Relaxed structures from a DFT study of Fe on Ga's site at the Ga core of the 30° Shockley partial in GaSb (F-43m)

They can include metastable forms and reference structures, such as a clean host or a free molecule. Learned potentials proposed many of the starting structures, and made any amorphous part.

The defect in the perfect supercell (FeGa287Sb288, charge +1, net moment 4 μB), relaxed in r2SCAN:
576
Lattice="22.5373 -21.2484 0 22.5373 21.2484 0 0 0 17.3492" pbc="T T T"
Sb 22.538 -18.597 -0.001
Ga 25.043 -17.711 -0.001
Sb 17.531 -15.057 -0.001
Sb 25.043 -15.054 -0.001
Ga 20.035 -14.171 0
Ga 27.548 -14.169 0
Sb 12.523 -11.512 -0.001
Sb 20.034 -11.513 0
Sb 27.548 -11.512 0
Ga 15.027 -10.627 0
Ga 22.538 -10.628 0.001
Ga 30.053 -10.627 0.006
Sb 15.027 -7.968 -0.001
Sb 22.537 -7.971 0.001
Ga 10.017 -7.085 -0.001
Ga 17.531 -7.083 0.001
Ga 25.041 -7.088 0.002
Sb 40.071 -4.477 0.01
Sb 10.018 -4.427 -0.001
Sb 17.53 -4.425 0
Sb 25.044 -4.431 0.001
Ga 12.521 -3.541 -0.001
Ga 20.034 -3.539 0.001
Sb 5.009 -0.887 -0.002
Sb 12.522 -0.883 -0.001
Sb 20.033 -0.882 0
Sb 27.544 -0.887 0.001
Ga 7.513 -0.001 -0.001
Ga 15.024 0.006 -0.001
Ga 22.537 0.003 0.001
Ga 37.564 -0.014 0.003
Sb 7.515 2.657 -0.001
Sb 15.025 2.664 -0.001
Sb 22.537 2.658 0
Sb 30.054 2.652 0
Ga 10.018 3.546 -0.001
Ga 25.04 3.543 0.001
Ga 32.558 3.536 0
Ga 40.069 3.533 -0.001
Sb 10.024 6.206 0
Sb 25.041 6.198 0
Sb 32.557 6.193 0
Ga 20.031 7.093 -0.001
Ga 27.545 7.082 0
Ga 35.061 7.078 0
Sb 27.546 9.737 -0.001
Sb 12.567 9.763 0.011
Ga 30.05 10.621 -0.001
Sb 32.527 -4.42 0.064
Sb 33.844 -7.947 2.14
Ga 36.4 -7.151 2.066
Sb 36.304 -4.473 2.138
Sb 18.765 13.28 2.15
Ga 21.287 -17.711 2.167
Sb 21.287 -15.054 2.168
Sb 28.8 -15.053 2.168
Ga 16.281 -14.17 2.168
Ga 23.792 -14.169 2.168
Sb 16.279 -11.512 2.168
Sb 23.791 -11.513 2.169
Sb 31.311 -11.509 2.169
Ga 11.271 -10.627 2.168
Ga 18.783 -10.626 2.169
Ga 26.296 -10.631 2.17
Ga 33.81 -10.606 2.156
Sb 11.27 -7.97 2.168
Sb 18.782 -7.968 2.169
Sb 26.299 -7.974 2.167
Ga 13.774 -7.084 2.168
Ga 21.287 -7.084 2.17
Ga 28.809 -7.102 2.168
Sb 6.26 -4.429 2.167
Sb 13.774 -4.426 2.168
Sb 21.288 -4.426 2.17
Sb 28.78 -4.444 2.17
Ga 38.8 -3.557 2.151
Ga 8.764 -3.543 2.167
Ga 16.278 -3.539 2.169
Ga 23.792 -3.541 2.17
Sb 1.251 -0.89 2.166
Sb 8.765 -0.886 2.167
Sb 16.277 -0.881 2.168
Sb 23.79 -0.886 2.17
Sb 31.311 -0.867 2.168
Sb 38.818 -0.898 2.167
Ga 3.755 -0.004 2.167
Ga 11.268 0.002 2.167
Ga 18.781 0.006 2.168
Ga 26.292 0 2.171
Ga 33.829 -0.019 2.162
Ga 41.32 -0.006 2.166
Sb 33.815 2.643 2.163
Sb 3.757 2.653 2.167
Sb 11.27 2.66 2.167
Sb 18.78 2.663 2.167
Sb 26.294 2.655 2.17
Sb 41.321 2.651 2.167
Ga 6.261 3.539 2.168
Ga 13.772 3.55 2.166
Ga 21.285 3.546 2.169
Ga 28.798 3.537 2.169
Ga 36.317 3.534 2.168
Sb 13.776 6.209 2.166
Sb 21.284 6.201 2.166
Sb 28.8 6.194 2.168
Sb 36.314 6.193 2.167
Ga 8.766 7.083 2.168
Ga 16.276 7.107 2.16
Ga 23.788 7.085 2.169
Ga 31.304 7.078 2.169
Sb 23.789 9.74 2.166
Sb 31.304 9.735 2.167
Sb 16.272 9.762 2.15
Ga 18.778 10.628 2.168
Ga 26.292 10.622 2.168
Sb 26.292 13.278 2.165
Ga 21.269 14.159 2.16
Ga 28.796 14.162 2.167
Sb 21.282 16.815 2.165
Ga 23.786 17.702 2.165
Ga 31.25 -3.509 2.287
Sb 22.538 -18.596 4.336
Ga 25.042 -17.711 4.336
Sb 17.533 -15.053 4.337
Sb 25.043 -15.055 4.337
Ga 20.037 -14.168 4.337
Ga 27.547 -14.171 4.337
Sb 12.524 -11.512 4.336
Sb 20.035 -11.511 4.337
Sb 27.549 -11.514 4.338
Ga 15.028 -10.626 4.337
Ga 22.54 -10.627 4.338
Ga 30.054 -10.634 4.337
Sb 15.027 -7.968 4.337
Sb 22.541 -7.97 4.337
Sb 30.059 -7.977 4.338
Ga 10.016 -7.085 4.337
Ga 17.531 -7.082 4.338
Ga 25.047 -7.089 4.338
Ga 32.569 -7.111 4.316
Sb 10.017 -4.428 4.336
Sb 17.531 -4.424 4.338
Sb 25.041 -4.432 4.34
Sb 40.059 -4.435 4.326
Ga 35.086 -3.552 4.313
Ga 5.006 -3.545 4.335
Ga 12.521 -3.541 4.337
Ga 20.036 -3.538 4.338
Ga 27.542 -3.543 4.348
Sb 5.008 -0.888 4.335
Sb 12.521 -0.883 4.336
Sb 20.033 -0.881 4.338
Sb 27.548 -0.888 4.34
Sb 35.07 -0.895 4.335
Sb 42.571 -0.891 4.335
Ga 7.511 -0.002 4.336
Ga 15.023 0.006 4.336
Ga 22.538 0.002 4.339
Ga 30.049 0 4.348
Ga 37.573 -0.006 4.335
Sb 7.513 2.655 4.336
Sb 15.024 2.664 4.336
Sb 22.537 2.657 4.338
Sb 30.055 2.655 4.339
Sb 37.568 2.652 4.336
Ga 10.016 3.543 4.337
Ga 25.041 3.542 4.339
Ga 32.562 3.531 4.334
Ga 40.072 3.538 4.336
Ga 17.527 3.551 4.334
Sb 10.02 6.199 4.336
Sb 17.526 6.208 4.331
Sb 25.042 6.197 4.337
Sb 32.559 6.19 4.335
Ga 12.521 7.094 4.334
Ga 20.032 7.086 4.336
Ga 27.547 7.079 4.338
Ga 35.062 7.078 4.336
Sb 20.034 9.74 4.335
Sb 27.547 9.736 4.336
Sb 12.525 9.751 4.329
Ga 15.035 10.628 4.33
Ga 22.537 10.625 4.335
Ga 30.051 10.62 4.337
Sb 15.025 13.281 4.32
Sb 22.532 13.28 4.33
Sb 30.05 13.277 4.336
Ga 17.529 14.153 4.327
Ga 25.037 14.162 4.333
Sb 25.039 16.818 4.335
Ga 20.025 17.7 4.331
Ga 22.537 21.244 4.335
Sb 32.583 -4.449 4.366
Ga 21.288 -17.71 6.505
Sb 21.288 -15.053 6.505
Sb 28.8 -15.054 6.506
Ga 16.282 -14.167 6.505
Ga 23.792 -14.169 6.506
Sb 16.28 -11.51 6.505
Sb 23.791 -11.513 6.506
Sb 31.309 -11.511 6.506
Ga 11.271 -10.628 6.505
Ga 18.784 -10.625 6.506
Ga 26.296 -10.631 6.506
Sb 11.27 -7.97 6.505
Sb 18.784 -7.967 6.506
Sb 26.299 -7.974 6.507
Sb 33.816 -7.971 6.503
Ga 13.774 -7.083 6.505
Ga 21.289 -7.083 6.506
Ga 28.805 -7.094 6.507
Ga 36.325 -7.095 6.498
Sb 6.259 -4.43 6.504
Sb 13.774 -4.425 6.505
Sb 21.288 -4.426 6.508
Sb 28.804 -4.437 6.511
Sb 36.317 -4.436 6.499
Ga 38.822 -3.553 6.503
Ga 8.763 -3.543 6.505
Ga 16.277 -3.538 6.506
Ga 23.793 -3.541 6.51
Ga 31.304 -3.546 6.52
Sb 1.252 -0.889 6.504
Sb 8.764 -0.886 6.505
Sb 16.276 -0.88 6.506
Sb 23.791 -0.886 6.508
Sb 31.312 -0.891 6.51
Sb 38.82 -0.894 6.504
Ga 3.755 -0.003 6.504
Ga 11.267 0.001 6.505
Ga 18.779 0.008 6.506
Ga 26.295 -0.001 6.509
Ga 33.817 -0.007 6.504
Ga 41.322 -0.005 6.504
Sb 33.814 2.65 6.505
Sb 3.757 2.653 6.505
Sb 11.269 2.658 6.505
Sb 18.778 2.665 6.506
Sb 26.296 2.654 6.508
Sb 41.322 2.653 6.504
Ga 6.261 3.538 6.505
Ga 13.771 3.55 6.505
Ga 21.284 3.545 6.506
Ga 28.8 3.537 6.509
Ga 36.318 3.538 6.505
Sb 13.772 6.206 6.505
Sb 21.285 6.199 6.505
Sb 28.802 6.194 6.507
Sb 36.315 6.195 6.505
Ga 8.766 7.081 6.506
Ga 16.278 7.088 6.504
Ga 23.788 7.084 6.506
Ga 31.306 7.075 6.505
Sb 16.278 9.741 6.504
Sb 23.79 9.739 6.505
Sb 31.305 9.733 6.504
Ga 11.279 10.62 6.505
Ga 18.781 10.625 6.503
Ga 26.294 10.622 6.505
Sb 18.782 13.281 6.502
Sb 26.291 13.278 6.504
Ga 21.284 14.162 6.502
Ga 28.795 14.162 6.504
Sb 21.28 16.819 6.502
Ga 23.784 17.703 6.503
Sb 22.539 -18.596 8.673
Ga 25.043 -17.711 8.674
Sb 17.533 -15.052 8.674
Sb 25.043 -15.054 8.674
Ga 20.037 -14.167 8.674
Ga 27.547 -14.171 8.674
Sb 12.524 -11.512 8.674
Sb 20.036 -11.51 8.674
Sb 27.549 -11.514 8.675
Ga 15.028 -10.626 8.674
Ga 22.54 -10.627 8.675
Ga 30.054 -10.634 8.675
Sb 15.027 -7.968 8.674
Sb 22.54 -7.97 8.675
Sb 30.061 -7.976 8.675
Ga 10.017 -7.085 8.674
Ga 17.531 -7.082 8.674
Ga 25.046 -7.088 8.675
Ga 32.57 -7.106 8.687
Sb 10.017 -4.428 8.673
Sb 17.53 -4.424 8.675
Sb 25.046 -4.432 8.68
Sb 32.577 -4.445 8.68
Sb 40.063 -4.435 8.677
Ga 35.082 -3.551 8.681
Ga 5.005 -3.545 8.673
Ga 12.521 -3.54 8.674
Ga 20.035 -3.538 8.676
Ga 27.55 -3.544 8.675
Sb 5.008 -0.888 8.673
Sb 12.521 -0.883 8.674
Sb 20.033 -0.881 8.675
Sb 27.55 -0.889 8.679
Sb 35.07 -0.895 8.672
Sb 42.572 -0.891 8.672
Ga 0 -0.004 8.673
Ga 7.511 -0.002 8.674
Ga 15.023 0.007 8.675
Ga 22.537 0.003 8.676
Ga 30.052 -0.006 8.675
Ga 37.573 -0.004 8.673
Sb 7.513 2.655 8.674
Sb 15.024 2.665 8.675
Sb 22.538 2.658 8.675
Sb 30.056 2.652 8.679
Sb 37.569 2.653 8.673
Ga 10.016 3.543 8.674
Ga 25.041 3.542 8.675
Ga 32.562 3.533 8.675
Ga 40.072 3.539 8.673
Ga 17.526 3.554 8.677
Sb 10.02 6.199 8.675
Sb 17.525 6.211 8.68
Sb 25.042 6.197 8.674
Sb 32.559 6.192 8.675
Ga 12.522 7.092 8.676
Ga 20.032 7.088 8.674
Ga 27.547 7.08 8.675
Ga 35.062 7.079 8.674
Sb 12.527 9.748 8.68
Sb 20.033 9.741 8.674
Sb 27.547 9.737 8.674
Ga 15.035 10.629 8.677
Ga 22.535 10.625 8.673
Ga 30.051 10.62 8.673
Sb 15.025 13.282 8.678
Sb 22.531 13.28 8.676
Sb 30.05 13.277 8.672
Ga 17.529 14.153 8.674
Ga 25.036 14.162 8.673
Sb 25.038 16.819 8.672
Ga 20.028 17.7 8.674
Ga 21.288 -17.71 10.842
Sb 21.288 -15.053 10.842
Sb 28.8 -15.053 10.843
Ga 16.281 -14.169 10.843
Ga 23.792 -14.169 10.843
Sb 16.28 -11.511 10.843
Sb 23.791 -11.513 10.843
Sb 31.312 -11.51 10.843
Ga 11.271 -10.627 10.843
Ga 18.784 -10.626 10.843
Ga 26.296 -10.632 10.843
Sb 11.27 -7.969 10.842
Sb 18.782 -7.968 10.843
Sb 26.297 -7.975 10.845
Ga 13.774 -7.083 10.843
Ga 21.287 -7.083 10.843
Ga 28.805 -7.1 10.841
Sb 36.313 -4.471 10.849
Sb 6.26 -4.429 10.841
Sb 13.774 -4.425 10.843
Sb 21.287 -4.426 10.844
Ga 8.764 -3.543 10.842
Ga 16.277 -3.538 10.844
Ga 23.792 -3.541 10.846
Ga 31.283 -3.531 10.803
Sb 1.251 -0.889 10.842
Sb 8.765 -0.885 10.842
Sb 16.277 -0.88 10.843
Sb 23.79 -0.886 10.845
Sb 38.82 -0.896 10.84
Ga 3.755 -0.003 10.842
Ga 11.268 0.003 10.843
Ga 18.78 0.007 10.844
Ga 26.293 0 10.845
Ga 33.825 -0.012 10.842
Ga 41.321 -0.005 10.841
Sb 33.815 2.648 10.845
Sb 3.757 2.653 10.842
Sb 11.27 2.661 10.843
Sb 18.78 2.663 10.844
Sb 26.295 2.655 10.844
Sb 41.322 2.652 10.841
Ga 6.261 3.539 10.842
Ga 21.285 3.547 10.843
Ga 28.799 3.538 10.845
Ga 36.318 3.537 10.842
Ga 13.772 3.553 10.845
Sb 13.775 6.212 10.846
Sb 21.284 6.202 10.844
Sb 28.8 6.195 10.844
Sb 36.315 6.195 10.843
Ga 8.766 7.083 10.843
Ga 23.788 7.085 10.842
Ga 31.305 7.079 10.842
Sb 23.788 9.74 10.843
Sb 31.304 9.736 10.842
Ga 18.776 10.63 10.839
Ga 26.292 10.623 10.842
Sb 26.292 13.279 10.841
Ga 21.267 14.159 10.845
Ga 28.796 14.162 10.842
Sb 21.281 16.816 10.842
Ga 23.785 17.703 10.842
Ga 33.812 -10.609 10.852
Sb 33.848 -7.953 10.858
Ga 36.402 -7.149 10.929
Sb 28.795 -4.443 10.855
Ga 38.806 -3.555 10.85
Sb 31.315 -0.881 10.854
Ga 16.274 7.112 10.85
Sb 16.268 9.769 10.863
Sb 18.763 13.281 10.855
Sb 22.538 -18.597 13.011
Ga 25.042 -17.712 13.011
Sb 17.532 -15.054 13.011
Sb 25.042 -15.055 13.012
Ga 20.036 -14.169 13.011
Ga 27.547 -14.172 13.011
Sb 12.524 -11.512 13.011
Sb 20.035 -11.511 13.012
Sb 27.546 -11.516 13.012
Ga 15.027 -10.626 13.012
Ga 22.539 -10.628 13.012
Ga 30.05 -10.632 13.005
Sb 15.027 -7.968 13.011
Sb 22.537 -7.97 13.012
Sb 30.052 -7.977 13.017
Ga 10.017 -7.085 13.011
Ga 17.531 -7.083 13.012
Ga 25.041 -7.087 13.011
Sb 32.593 -4.46 13.012
Sb 40.066 -4.474 13
Sb 10.017 -4.427 13.011
Sb 17.53 -4.425 13.012
Sb 25.042 -4.431 13.016
Ga 5.007 -3.544 13.01
Ga 12.521 -3.541 13.011
Ga 20.034 -3.539 13.013
Ga 27.545 -3.541 13.017
Sb 5.009 -0.887 13.01
Sb 12.522 -0.882 13.011
Sb 20.033 -0.882 13.012
Sb 27.546 -0.887 13.015
Sb 35.069 -0.897 13.018
Sb 42.569 -0.895 13.009
Ga 7.513 0 13.011
Ga 15.024 0.006 13.012
Ga 22.537 0.003 13.012
Ga 30.047 -0.003 13.017
Ga 37.569 -0.006 13.003
Sb 7.515 2.658 13.011
Sb 15.025 2.664 13.012
Sb 22.537 2.659 13.012
Sb 30.054 2.654 13.015
Sb 37.568 2.652 13.011
Ga 10.019 3.547 13.012
Ga 25.04 3.544 13.012
Ga 32.558 3.537 13.01
Ga 40.072 3.537 13.01
Ga 17.528 3.555 13.012
Sb 10.024 6.207 13.012
Sb 17.527 6.212 13.013
Sb 25.041 6.199 13.012
Sb 32.558 6.194 13.011
Ga 12.525 7.105 13.016
Ga 20.031 7.094 13.011
Ga 27.546 7.082 13.012
Ga 35.062 7.079 13.011
Sb 20.027 9.747 13.013
Sb 27.546 9.737 13.011
Sb 12.562 9.77 13.007
Ga 22.53 10.625 13.01
Ga 30.05 10.621 13.011
Ga 15.046 10.768 13.018
Sb 22.531 13.281 13.011
Sb 30.05 13.278 13.01
Ga 17.412 14.096 13.006
Ga 25.035 14.162 13.01
Sb 25.04 16.819 13.01
Ga 20.023 17.696 13.011
Ga 22.536 21.243 13.011
Ga 32.58 -7.178 13.069
Ga 35.151 -3.553 13.061
Sb 14.873 13.407 13.268
Ga 21.284 -17.717 15.18
Sb 21.284 -15.058 15.18
Sb 28.805 -15.046 15.18
Ga 16.281 -14.169 15.18
Ga 23.789 -14.173 15.18
Sb 16.279 -11.511 15.18
Sb 23.788 -11.515 15.181
Sb 31.307 -11.491 15.181
Ga 11.271 -10.627 15.18
Ga 18.783 -10.626 15.181
Ga 26.293 -10.633 15.181
Sb 11.27 -7.97 15.179
Sb 18.782 -7.968 15.181
Sb 26.287 -7.976 15.181
Sb 34.086 -7.938 15.168
Ga 13.774 -7.084 15.18
Ga 21.287 -7.084 15.181
Ga 28.792 -7.104 15.179
Sb 36.397 -4.718 15.153
Sb 6.26 -4.429 15.179
Sb 13.774 -4.426 15.18
Sb 21.286 -4.427 15.182
Sb 28.799 -4.446 15.181
Ga 38.864 -3.563 15.182
Ga 8.764 -3.543 15.179
Ga 16.278 -3.539 15.181
Ga 23.789 -3.541 15.183
Ga 31.293 -3.54 15.187
Sb 1.253 -0.889 15.178
Sb 8.766 -0.885 15.179
Sb 16.277 -0.881 15.18
Sb 23.788 -0.886 15.182
Sb 31.317 -0.886 15.181
Sb 38.8 -0.903 15.178
Ga 3.757 -0.001 15.179
Ga 11.269 0.002 15.18
Ga 18.781 0.007 15.181
Ga 26.29 0.002 15.181
Ga 33.821 0 15.178
Ga 41.316 -0.019 15.178
Sb 41.315 2.643 15.179
Sb 3.76 2.656 15.179
Sb 11.271 2.661 15.18
Sb 18.78 2.664 15.18
Sb 26.294 2.657 15.181
Sb 33.811 2.656 15.179
Ga 6.264 3.543 15.18
Ga 21.284 3.548 15.18
Ga 28.798 3.54 15.182
Ga 36.317 3.537 15.179
Ga 13.773 3.552 15.18
Sb 13.779 6.212 15.18
Sb 21.283 6.203 15.18
Sb 28.799 6.196 15.181
Sb 36.314 6.195 15.18
Ga 8.774 7.09 15.181
Ga 16.277 7.117 15.178
Ga 23.787 7.086 15.18
Ga 31.304 7.078 15.18
Sb 23.787 9.741 15.179
Sb 31.304 9.736 15.179
Sb 16.259 9.772 15.178
Ga 11.292 10.591 15.187
Ga 18.764 10.642 15.178
Ga 26.291 10.623 15.179
Sb 18.753 13.294 15.175
Sb 26.292 13.279 15.178
Ga 21.259 14.155 15.177
Ga 28.796 14.162 15.179
Sb 21.282 16.814 15.177
Ga 23.785 17.703 15.178
Fe 33.885 -5.352 15.282
Sb 14.885 13.391 17.087
Sb 30.06 -7.969 17.34
Ga 32.586 -7.145 17.276
Ga 35.117 -3.582 17.271
Ga 5.007 -3.544 17.347
Ga 27.546 -3.54 17.343
Sb 35.064 -0.917 17.333
Sb 42.569 -0.895 17.347
Ga 30.046 -0.005 17.343
Sb 37.564 2.646 17.347
Ga 17.528 3.554 17.347
Sb 17.527 6.212 17.344
Ga 12.525 7.099 17.346
Sb 20.027 9.747 17.343
Ga 22.53 10.625 17.347
Ga 15.051 10.758 17.345
Sb 22.53 13.28 17.343
Sb 30.05 13.278 17.347
Ga 17.419 14.094 17.345
Ga 25.035 14.162 17.346
Sb 25.04 16.819 17.346
Ga 20.026 17.695 17.344
Ga 22.536 21.243 17.346
